| compound | space group | system | functional | remark | result |
|---|---|---|---|---|---|
| HfN | Fm3̄m, No. 225 | fluorine on a nitrogen site at a coherent twin boundary on (111) passing through the cation plane | PBEsol on r²SCAN geometries | not checked against measurements; the reference site may not be converged | segregation energy at the site closest to the fault plane (negative = bound) -0.047 eV; E_seg at the near-fault site favoured by r2SCAN but not by this method, negative for binding 0.003 eV |
| initially clean Si(111)-(2×2) adatom–rest-atom surface after adsorption of 7.8 Cl atoms per nm² | - | reaction 1/2 Cl2(g) → Cl(surface), cell area 1.53 nm² | RPBE//r²SCAN+rVV10 | r2SCAN+rVV10 missed its lab check on metals; a rebuilt layer, which a real surface needn't reach | mean energy change of the reaction on going from zero to this coverage -2.20 eV; mean differential reaction energy over the coverage step from 5.2 per nm² to this coverage -2.10 eV |
| silicon-rich hydrogenated amorphous silicon nitride (SiN:H) with 13% H (modelled as Si52N56H16) | - | reaction Si-N + HCl → Si-Cl + H-N of one molecule with one Si-N bond, at one 1.78 Å bond picked for a low transition state, with the attacked Si bonded to 3 N and 1 Si, and the leaving N to 3 Si at angles of 103° and 113° to the bond | r²SCAN+rVV10 | this method missed its lab check on reaction energies; the glass is a bond-switching model; the attacked bond doesn't fully break | ΔEr with respect to the isolated gas molecule and the empty glass host (exothermic if < 0) -0.78 eV |
| amorphous In-Ga-Zn-O (In:Ga:Zn = 5:1:3) | - | In atom (bonded to 5 O; 3.36 Å from the defect) at an O vacancy with one H 2.5 Å away (charge -1; as H on metal; the missing O was bonded to 3 In and 1 Zn; the metals nearest to the vacant site are In at 1.6 Å, In at 1.8 Å, Zn at 2.7 Å, In at 2.7 Å and In at 3.3 Å) | r²SCAN | not checked against measurements; a learned potential made the glass; metals trap two of the electrons, and in HSE06 such forms are almost never as stable as charge +1; without the cell's charged background, about 0.2 eV higher per unit of positive charge; with the core hole its sign may differ | initial-state In 1s binding energy relative to the average for indium in the defect-free film -0.08 eV; initial-state contribution to the In 1s binding energy shift, referenced to the same atom with no defect present 0.03 eV |
| OH-terminated α-cristobalite SiO₂(101), 4.9 single SiOH/nm² | - | reaction O-H* + SbBr3 → O-SbBr2* + HBr (first ligand exchange), surface supercell of 1.63 nm² | transition-state theory on ωB97M-V//r²SCAN+rVV10 with a CCSD(T) cluster correction | r2SCAN+rVV10 missed its lab check on barriers; a higher saddle may lie on the way; the products lie above the transition state | common logarithm of the barrier-crossing frequency per free site, in s⁻¹, from the gas at 1 Torr and 100 °C -1.4; common logarithm of the barrier-crossing frequency per free site, in s⁻¹, from the gas at 1 Torr and 200 °C -1.1; common logarithm of the barrier-crossing frequency per free site, in s⁻¹, from the gas at 1 Torr and 300 °C -0.9; common logarithm of the barrier-crossing frequency per free site, in s⁻¹, from the gas at 1 Torr and 400 °C -0.7; log10 of the rate coefficient in s⁻¹ for crossing the barrier out of the adsorbed state at 100 °C 2.1; log10 of the rate coefficient in s⁻¹ for crossing the barrier out of the adsorbed state at 200 °C 4.2 |
| perovskite SrZrO3 with 4 Sn for Zr in 8 formula units | - | one quasi-random cell, stress-free, space group P-1, pseudocubic axes a ≤ b ≤ c | LDA | not checked against measurements | a 4.024 Å; cell length b 4.034 Å; lattice parameter c 4.035 Å; cell volume per formula unit 65.50 Å3; mean angle subtended at a shared anion by adjacent octahedral cations 155.6 °; max. cell-angle deviation from 90° 0.4 ° |
| amorphous InGaO_x (In/Ga = 1/5) | - | O atom (bonded to 3 Ga; 3.90 Å from the defect) at interstitial H (charge -1; as a hydroxyl; nearest metals Ga at 2.2 Å, Ga at 2.3 Å, In at 2.7 Å, Ga at 3.3 Å and Ga at 3.6 Å) | HSE06 on r²SCAN geometries | such values missed their lab check; a learned potential made the glass; the structure isn't a minimum in HSE06; it may ionize in a larger cell; metals trap two of the electrons, and in HSE06 such forms are almost never as stable as charge +1 | ¹⁷O quadrupole coupling C_Q (eQV_zz/h) 6.40 MHz |
| zincblende GaN with 4.17% of the anion sites occupied by P | - | supercell of Ga₄₈P₂N₄₆, σij = 0 for all components | r²SCAN+rVV10 | - | mean atomic charge of Ga from Bader analysis 1.62 e; mean atomic charge of P from Bader analysis -1.08 e; mean atomic charge of N from Bader analysis -1.65 e |
| substitutional F at the O site in low-density amorphous InGaZnO₄ (ρ = 5.53 g/cm³) | - | host O site with Zn/In/In/Zn neighbours originally at 2.07/2.09/2.15/2.17 Å | DD-PBE0 | a learned potential made the glass; not checked against measurements; one site in one model | Fermi level, counted upwards from the conduction band minimum, at which the ion takes two electrons and parts into a neutral O vacancy and a distant ion (charge +1) -0.33 eV |
| gas-phase protolytic ligand exchange between HfF₄ and CH₃C(O)OH forming Hf(CH₃C(O)O)F₃ and HF | - | - | transition-state theory with Eckart tunneling on CCSD(T)//ωB97X-D3(BJ) | the same calculation in ωB97M-V missed its lab check on rates; overstated, as the saddle lies below the reactants; its basis overbinds saddles with such heavy atoms, so the barrier is probably too low | log10 of the high-pressure-limit rate constant (cm³ molecule⁻¹ s⁻¹) at 100 °C -10.4; log10 of the high-pressure-limit rate constant (cm³ molecule⁻¹ s⁻¹) at 200 °C -11.2; log10 of the high-pressure-limit rate constant (cm³ molecule⁻¹ s⁻¹) at 300 °C -11.7; log10 of the high-pressure-limit rate constant (cm³ molecule⁻¹ s⁻¹) at 400 °C -12.1 |
| CdI2-type HfS₂ | - | point defect Pt_Hf | DD-RSH-CAM | unreliable, as a larger cell changes the relaxation energy greatly | structural relaxation energy after a defect of charge -1 captures a hole 0.92 eV; mean phonon energy of the q → q + 1 hole-capture transition with q = -1 25 meV |
| elementary step CCHCHCHCO* + * → CHCHCHC* + CO* on Ir(100) | - | - | harmonic transition-state theory on optB88-vdW//rev-vdW-DF2 | the same calculation in rev-vdW-DF2 missed its lab check on barriers | log10 of the forward rate coefficient in s⁻¹ at 200 °C 10.2; log10 of the forward rate coefficient in s⁻¹ at 300 °C 10.7; log10 of the forward rate coefficient in s⁻¹ at 400 °C 11.1; log10(k_rev/s⁻¹) at 300 °C, per site at unit coverages 0.9 |
| Ir atom inserted into amorphous Ta₂O₅ | - | EF − E_VBM = Eg/2 | HSE06 on r²SCAN geometries | not checked against measurements; a learned potential made the glass | most stable charge state 3 e |
| regular Ge-Ge bond near the GeO₂/Ge(001) interface with 2 H atoms added | - | distance from interface 1 into the Ge: 1.1 Å | HSE06 | one site in one model; the passivant doesn't stay bonded at the defect; its depth differs with its charge | total spin magnetisation in charge state +1 1 Bohr magnetons; largest atomic Hirshfeld spin population, on Ge, charge state +1 0.23 Bohr magnetons |
| the aqueous cleavage of the W-O bond of WO2(OH)-OWO2OH (a cluster model of WO3) by H3PO4 | - | 4 further explicit waters, etchant at 1 mol/L, a path on which the metal first binds the new group | r²SCAN-D4/SMD//B3LYP-D4 | this method missed its lab check; includes the metal's uptake of water; the metal may hold too few waters; forms with a further bridge, which can be much lower, were left out | Gibbs free energy of the reactant complex relative to the separated reactants at 25 °C -60.3 kJ mol⁻¹; ΔG of the first intermediate (bond unbroken, new non-aqua ligand on the metal) vs. separated reactants at 25 °C -26.1 kJ mol⁻¹; TS2 free energy referenced to the free reactants (H-transfer step, T = 25 °C) -26.7 kJ mol⁻¹; free energy of intermediate 2, with the bond unbroken and a new non-aqua ligand on the metal centre, relative to the isolated reactants at 25 °C -49.5 kJ mol⁻¹; free energy of the H-transfer transition state TS3 relative to the isolated reactants at 25 °C -29.3 kJ mol⁻¹; Gibbs free energy of the third intermediate (bond intact, new non-water ligand on the metal) relative to the separated reactants at 25 °C -40.0 kJ mol⁻¹ |
| amorphous Si₃N₄ surface carrying 4.3 × 10¹⁴ NH₂/cm² and 4.3 × 10¹⁴ NH/cm² | - | band of the symmetric N-H stretch of hydrogen-bonded NH2 bonded to Si (mixed with the antisymmetric N-H stretch of weakly hydrogen-bonded NH2 bonded to Si; one mode per cell) at the reacting site before the step N-H* + HfCl4 → N-HfCl3* + HCl, simulation cell of 1.2 nm² | rev-vdW-DF2 | one small patch, and a learned potential made the glass | mean bond length ⟨r⟩ of the stretching bonds 1.018 Å |
| amorphous In-Ga oxide (In:Ga = 2:1) | - | O atom (bonded to 1 In and 2 Ga; 3.67 Å from the defect) at an O vacancy (charge 0; the missing O was bonded to 1 In and 2 Ga; nearest metals In at 1.5 Å, Ga at 1.9 Å, In at 3.2 Å, Ga at 3.2 Å and Ga at 3.4 Å) | r²SCAN | such values missed their lab check; a learned potential made the glass; includes a lasting rearrangement of the glass | ¹⁷O quadrupole coupling C_Q (eQV_zz/h) 5.04 MHz; asymmetry ηQ of the quadrupole coupling tensor 0.82 |
| amorphous InZnO_x (In/Zn = 1/5) | - | O atom (neighbours Zn at 1.99 Å (which has 4 O), Zn at 2.02 Å (4 O), Zn at 2.02 Å (4 O), In at 2.21 Å (5 O); 2.44 Å from the defect) at an O vacancy (charge +2; the missing O was bonded to 2 In and 2 Zn; nearest metals Zn at 2.0 Å, In at 2.4 Å, Zn at 2.6 Å, In at 2.9 Å and Zn at 3.3 Å) | r²SCAN with half a core hole | such values missed their lab check; a learned potential made the glass | O K-edge XAS onset shift vs. the same atom in the defect-free structure -0.36 eV; O K-edge XANES centroid shift (same atom, with defect minus without) 0.03 eV |
| pristine TiN(100) | - | C atom (bonded to 3 H and N; one of 2 alike) of intact adsorbed SiH3(NMe2), at a coverage of 0.86/nm² | PBEsol ΔSCF on r²SCAN+rVV10 geometries | its lab check passed, but had no case like this; the hole is probably overscreened in this small cell | C 1s core-level binding energy (CLBE, Fermi-level reference, aligned to one measured peak) 286.53 eV |
| amorphous InGaO_x (In/Ga = 3/1) | - | O atom (bonded to 1 In and 2 Ga; 2.75 Å from the defect) at interstitial H (charge -1; as H on metal; nearest metals In at 1.8 Å, In at 2.3 Å, Ga at 2.4 Å, Ga at 2.6 Å and Ga at 2.9 Å) | LAK on r²SCAN geometries | such values missed their lab check; a learned potential made the glass; it may ionize in a larger cell; usually not the lowest form at this charge | ¹⁷O quadrupole coupling C_Q (eQV_zz/h) 4.65 MHz |
| clean Ta(110) | - | Ta atom (in Cl3Ta; bonded to 3 Cl, and to 4 Ta of the surface) of reacted TaCl5 (split into Cl3Ta (on Ta) and 2 × Cl (on Ta)), at a coverage of 0.81/nm² | PBEsol ΔSCF on r²SCAN+rVV10 geometries | not checked against measurements; other products may be lower; less sure for a transition metal in a compound | work-function-corrected Ta 4f7/2 binding energy shift vs. Ta with 5 bonded Cl neighbours in TaCl₅ vapour (Φ of the adsorbate-free surface added) -5.55 eV |
| amorphous-SiO₂/β-Ga₂O₃(001) stack | - | O atom (bonded to 3 Ga at 1.84 to 1.96 Å; 5.1 Å into the β-Ga2O3 from the interface) in a stack | r²SCAN ΔSCF on HSE06 geometries | atoms' shifts narrowly missed their lab check; one small model of the interface | O 1s binding energy shift with respect to the average peak position within the β-Ga₂O₃ -0.01 eV |
| (Nd, Al) co-substituted perovskite SrTiO₃ (1 Nd on Sr sites and 1 Al on Ti sites per 8 formula units) | - | one quasirandom arrangement, vanishing stress tensor, sp. gr. P1, pseudocubic directions labeled so that a ≤ b ≤ c | LDA | the same calculation in r2SCAN+rVV10 missed its lab check; the cell is polar, so this may be a frozen ferroelectric's response; omits the quantum motion that keeps real SrTiO3 non-polar | polar soft-mode frequency ωSM along a 84 cm^-1; soft-mode frequency along the b axis 94 cm^-1; c-axis soft-mode frequency 94 cm^-1; fraction of the a-axis ionic permittivity due to the soft mode 0.24; soft-mode fraction of the ionic dielectric tensor component ε_ion,bb 0.26; ratio of the soft-mode dielectric strength to the ionic permittivity along c 0.31 |
| 4H-SiC | - | point defect Ruᵢ, net spin moment: 1 μB for charge +1, 0 μB for charge 0, metastable defect configuration for charge 0 | r²SCAN | one charge is never the lowest (negative U); a lower electronic state was found; such values missed their lab check | Franck–Condon energy EFC in final charge state +1, from the ground-state geometry of initial charge state 0 0.78 eV; Huang–Rhys S of the final charge state +1 after a vertical transition at the geometry of charge state 0 32; effective harmonic phonon energy of the q = +1 potential energy curve in the +1/0 configuration coordinate diagram 22 meV; Franck–Condon energy EFC in final charge state 0, from the ground-state geometry of initial charge state +1 0.42 eV; Huang–Rhys S of the final charge state 0 after a vertical transition at the geometry of charge state +1 15; effective harmonic phonon energy of the q = 0 potential energy curve in the +1/0 configuration coordinate diagram 23 meV |
| double-layer WSi₂N₄ with no interlayer rotation and AbBcBbA BcCaCcB stacking order | - | under -4% biaxial strain, stacking listed bottom to top, anions in uppercase | r²SCAN+rVV10 | not checked against measurements | vertical distance between the nearest atomic planes of adjacent layers 2.992 Å; Δφ (electrostatic potential in vacuum, above minus below) 83.6 mV; interlayer shear mode frequency in the rigid-layer approximation 13.8 cm^-1; wavenumber of the rigid-layer breathing mode 28.0 cm^-1; average electrostatic potential at the top-layer atoms relative to the bottom-layer atoms 81.6 mV; net electron gain of the top layer from the bottom layer -1.64 ×10¹² cm⁻² |
| NiAl | Pm3̄m, No. 221 | point defect Be_Al, rich limits from the elemental reference phases or the onset of spontaneous vacancy formation, neglecting secondary compound phases | PBEsol on r²SCAN geometries | not checked against measurements | dissolution energy of Be from bulk Be (Ni-rich) -0.57 eV; dissolution energy of Be from bulk Be (Al-rich) 0.55 eV |
| La₂O₃(0001) (hexagonal, hydroxylated, 10.0 OH/nm²) | - | Ti atom (in Cl3Ti; bonded to 3 Cl, and to 3 O of the surface) of the adsorbed product of the step O-H* + TiCl4 → O-TiCl3* + HCl, at a coverage of 0.83/nm² | r²SCAN ΔSCF on r²SCAN+rVV10 geometries | not checked against measurements; one of several forms of this termination; the surface is metastable, as it has a lower form; the product may have lower forms; less sure for a transition metal in a compound | initial-state Ti 2p3/2 chemical shift referenced to Ti bonded to 4 Cl atoms in the free TiCl₄ molecule -2.27 eV |
| initially unpassivated cubic TaN(100) with oxygen adsorbed to an areal density of 10.4 atoms/nm² | - | removal of one surface atom as NO(g), cell area 0.77 nm² | rev-vdW-DF2//r²SCAN+rVV10 | not checked against measurements; a lower structure may exist; a rebuilt layer, which a real surface needn't reach; an upper bound; r2SCAN+rVV10's magnetism here may be an artefact; the slab may be too thin; the starting surface has a lower form | energy required for removal at the least strongly held site found, any ligands being taken from the surface 7.83 eV |
| reaction H2* → 2 H* on Al-terminated D023-ZrAl3(110) | - | - | harmonic transition-state theory on rev-vdW-DF2 | this method missed its lab check on barriers; DFT didn't follow the whole path | log10 of the forward rate coefficient in s⁻¹ at 200 °C 5.4; log10 of the forward rate coefficient in s⁻¹ at 300 °C 6.1; log10 of the forward rate coefficient in s⁻¹ at 400 °C 6.6; log10(k_rev/s⁻¹) at 300 °C, per site at unit coverages 4.7; log₁₀ of the surface reaction probability per collision from the gas phase at 300 °C -5.3 |
| the aqueous cleavage of the Si-O bond of Si(OH)3-OAs(OH)2 (a cluster model of arsenic-doped oxide) by H2PO4⁻ | - | 3 further explicit waters, etchant at 1 mol/L, an alternative to the lowest path found, associative path | r²SCAN-D4/SMD//B3LYP-D4 | this method missed its lab check | free energy of activation ΔG_act (25 °C, max. rise from reactants or any prior minimum) 55.6 kJ mol⁻¹ |
| amorphous GaZnO_x (Ga/Zn = 1/1) | - | Ga atom (bonded to 4 O; 2.36 Å from the defect) at an O vacancy holding two H (charge +2; as one H on metal and a hydroxyl; the missing O was bonded to 2 Ga and 1 Zn; nearest metals Zn at 1.7 Å, Ga at 1.8 Å, Ga at 3.0 Å, Ga at 3.1 Å and Ga at 3.6 Å) | HSE06 on r²SCAN geometries | such values missed their lab check; a learned potential made the glass; includes a lasting rearrangement of the glass | ⁷¹Ga C_Q 19.0 MHz |
| AlSb | F-43m | Ga on Al's site at the Sb core of the 30° Shockley partial, Burgers vector 1/6⟨112⟩, line along ⟨110⟩, glide plane (111), core structure: glide set, with its core atoms paired along the line, one defect per 17.5 Å of line | HSE06 on r²SCAN geometries | the same calculation in r2SCAN missed its lab check in Si | defect–dislocation binding energy for q = 0, positive for attraction 0.02 eV |